DFT results

r2SCAN shifted to the HSE06 gap with spin–orbit coupling gives monoclinic TaTi4Bi7O21 (space group C2) a long-wavelength refractive index of 2.40, an ε_inf of 5.75, an index of refraction at 589 nm of 2.49, a birefringence in the long-wavelength limit of 0.059, a Δn at 589 nm of 0.070 and an Abbe number (νd) of 20.

r2SCAN+U+rVV10 predicts that trigonal MnBiTlBr6 (space group P-31c) has a magnitude of the Mn spin magnetic moment with spin-orbit coupling of 4.56 μB.

r2SCAN gives tetragonal Sn6Ni4Sc (space group I-42m) a wavelength of the dip in R(λ) of 400 nm and a reflectance at the dip of 50 %.

r2SCAN gives cubic ScPtSr2O6 (space group Fm-3m) a cell volume per atom of 13 A^3/atom.